Compound	Symmetry	Theory	Mean density of states in a window of roughly ±0.4 eV centred on EF [states/eV per atom]
Rh4MgSr	F-43m	OFR2	1.121